| Compound | Symmetry | Case | Method | Remark | Electron affinity [eV] |
|---|---|---|---|---|---|
| C4H8CuN4O8 | C2/c | (100) surface, ending in H2O3 over N and O, from the bulk band edges | HSE | - | 4.08 |
| huntite-type terbium iron borate | - | (11-23) surface, terminated by O over 3 O, from the bulk band edges | HSE | 4f levels left out | 4.18 |
| ThNiSn | F-43m | (111) surface, ending in Th over Ni, from the bulk band edges | HSE | - | 2.26 |
| Cs2TeO4 | Pnma | (001) surface, ending in O over CsTeO, from the bulk band edges | HSE | - | 3.16 |
| Ti₂Ba₃O₇ | #42 | (250) surface, terminated by BaO2 (out of Ti2Ba3O7) over BaTiO2 (out of Ti2Ba3O7), Ba2TiO5 (out of Ti2Ba3O7), Ba2Ti2O5 (out of Ti2Ba3O7) and Ti2Ba3O7, from the bulk band edges | HSE | - | 1.65 |
| Tl2Pb(SeO4)2 | R-3m | (0001) surface, ending in Tl over 3 O, from the bulk band edges | HSE | - | 1.67 |
| CdZnTeSe | R3m | (01-18) surface, ending in CdSe over ZnTe, from the bulk band edges | HSE | - | 4.32 |
| Sr₅BaTe₆ | #12 | (111) surface, terminated by Sr₂Te₂ over BaSrTe₂, from the bulk band edges | HSE | - | 2.51 |
| ZnAl4O7 | C2/c | (110) surface, ending in O over Al, from the bulk band edges | HSE | - | 2.18 |
| Bi₂Sr₅Te₂S₆ | #164 | (0001) surface, terminated by Te over Bi, from the bulk band edges | HSE | - | 3.97 |
| SrCaCuP₂O₈ | #2 | (001) surface, terminated by Sr over 2 O, from the bulk band edges | HSE | - | 2.39 |
| BeHgSe₂ | #122 | (110) surface, terminated by Se over HgBe, from the bulk band edges | HSE | - | 4.19 |